Computed values

[r²SCAN] Cu2CoO5 (C2/c, #15), species: O2, start: crystal (remark: the crystal is unstable): energy to give off O2 = -1.56 eV per molecule